Simulation summary

3C-SiC [F-43m], Sn on C's site, neutral; HSE06; direction-independent on-site spring constant k of tin 27.4 eV/Å²